DFT results

| Formula | Case | Method | Remark | Result |
|---|---|---|---|---|
| hydrogen-passivated Si(100)-2×1 surface with a single H on every dimer atom | C atom (in C3CoNO4; bonded to O and Co; one of 3 alike) of reacted Co(CO)3(NO) (inserted into a surface Si-Si bond), coverage 0.85 per nm² | r²SCAN ΔSCF on r²SCAN+rVV10 geometries | its lab check passed, but had no case like this; other products may be lower; less sure, as electrons probably drifted into a level that the hole pulls down | C 1s binding energy (referenced to the vacuum level of the adsorbate-free surface, calibrated to one measured line) 291.53 eV |
| dried amorphous SiO2 substrate with exposed, strained silicon sites and 1.4 × 10¹⁴ free OH groups per cm² | C atom (in C6H15O3Si; bonded to 3 H and C; one of 3 alike) of reacted Si(OEt)4 (split into C6H15O3Si (on O) and C2H5O (on Si)), coverage 0.69 per nm² | PBEsol ΔSCF on r²SCAN+rVV10 geometries | its lab check passed, but had no case like this; one small patch, and a learned potential made the glass; the surface is metastable, as it has a lower form; other products may be lower | C 1s binding energy (referenced to the vacuum level of the adsorbate-free surface, calibrated to one measured line) 290.64 eV |
| bare alpha-Al2O3 (0001) | C atom (bonded to H and 2 C; C-C 1.39 to 1.40 Å) of intact adsorbed ZrCp(NMe2)3, coverage 0.73 per nm² | PBEsol ΔSCF on r²SCAN+rVV10 geometries | its lab check passed, but had no case like this; partly dissociated, with a bond stretched by over 18%; at best metastable, as a reacted form is lower | C 1s binding energy (referenced to the vacuum level of the adsorbate-free surface, calibrated to one measured line) 289.26 eV |
| bare RuAl(110) | C atom (in C8H12Pt; bonded to 2 H and Pt, and to Ru of the surface) of reacted Pt(MeCp)Me3 (split into C8H12Pt (on Al and Ru), CH3 (on Al and Ru) and H (on Ru)), coverage 1.00 per nm² | RPBE ΔSCF on r²SCAN+rVV10 geometries | its lab check passed, but had no case like this; other products may be lower | C 1s binding energy (referenced to the Fermi level, calibrated to one measured line) 283.45 eV |
| clean amorphous InGaZnO4 | C atom (bonded to H, N and C; one of 2 alike) of intact adsorbed pyridine, coverage 0.86 per nm² | PBEsol ΔSCF on r²SCAN+rVV10 geometries | its lab check passed, but had no case like this; one small patch, and a learned potential made the glass | C 1s binding energy (referenced to the vacuum level of the adsorbate-free surface, calibrated to one measured line) 291.82 eV |
| bare Ir(111) | C atom (in CH3In; bonded to 3 H and In) of reacted InMe3 (split into CH3In (on Ir) and 2 × CH3 (on Ir)), coverage 0.98 per nm² | RPBE ΔSCF on r²SCAN+rVV10 geometries | its lab check passed, but had no case like this; other products may be lower; a charge-transfer final state, so the main line may lie higher | C 1s binding energy (referenced to the Fermi level, calibrated to one measured line) 283.73 eV |
| clean Ru(0001) surface | C atom (in C3H9Si; bonded to 3 H and Si, and to Ru of the surface; one of 2 alike) of reacted SiMe3Cl (split into C3H9Si (on Ru) and Cl (on Ru)), coverage 0.99 per nm² | PBEsol ΔSCF on r²SCAN+rVV10 geometries | its lab check passed, but had no case like this; other products may be lower | C 1s binding energy (referenced to the Fermi level, calibrated to one measured line) 283.64 eV |
| hydroxylated m-HfO2(-111) slab with 2.3 singly coordinated and 2.3 bridge-bonded OH groups per nm² of surface | C atom (bonded to 3 H and N; one of 2 alike) of intact adsorbed HNMe2, coverage 0.76 per nm² | PBEsol ΔSCF on r²SCAN+rVV10 geometries | its lab check passed, but had no case like this | C 1s binding energy (referenced to the vacuum level of the adsorbate-free surface, calibrated to one measured line) 290.55 eV |